Simulation summary

* La₃SeO₃ [R3̄], neutral oxygen vacancy (VO), 28-atom supercell, elemental reference states: r2SCAN meta-GGA formation enthalpy 6.56 eV
* (101̄0) Ti₃Ir₂NiGa₃ surface [P6̄2m], film 18.4 angstroms in thickness: r2SCAN-L density of electronic states g(E) within roughly 0.2 eV on either side of the Fermi level 0.557 states/eV per atom
* Au7Cu2 [P-62m], Hg substituting for Au (12-fold site), 1 in 21: DFT (PBEsol) ΔE_sub 0.08 eV
* Fe9CoPt2 [P4/mmm], Al substituting for Fe (site 1 of 4), 1 in 18: r2SCAN meta-GGA ΔE_sub -0.85 eV
* Ti₃GeN₂ [P6₃/mmc], substitutional arsenic impurity at the nitrogen site (AsN), substitution level 1/16: DFT-LDA (remark: doubtful: it includes the strain energy of another functional's geometry) ΔE_sub 5.86 eV
* Ca₂MnO₃ [P3̄m1]: optPBE-vdW largest single-site spin moment (m_max) 4.447 μB
* Mg₃Sn₅O₈ [Cmm2], freestanding sheet, 1-layer: DFT-LDA hole conductivity effective mass (directional harmonic mean) 2.764 m_e
* InGa₃P₂Sb₂ [P4̄m2], neutral phosphorus on the indium site (PIn), simulation box of 32 atoms: HSE06 hybrid DFT calculated energy gap between occupied and unoccupied states 0.000 eV
* Mg4Ir2GeSi [P-6m2], (11-20) surface, 4.2 Å film: HSE06 hybrid DFT (remark: doubtful: it includes the strain energy of another functional's geometry) surface energy per unit area 1.36 J/m^2
* (100) NpRu₂Si₂ surface [I4/mmm], film 6.2 angstroms in thickness: DFT (PBEsol) (remark: doubtful: the result may have an error that comes from the set-up or the analysis) largest single-site spin moment (m_max) 3.597 μB
* Hf₂ZrCr₂N₅ [R3̄m], neutral nitrogen vacancy (VN) (next to 6 Cr), 40-atom supercell, elemental reference states: r2SCAN meta-GGA (remark: doubtful: it includes the strain energy of another functional's geometry) formation enthalpy 2.44 eV
* (100) K₂CaBr₄ surface [C2/m], film 18.3 angstroms in thickness: HSE06 hybrid DFT calculated band-gap energy 5.25 eV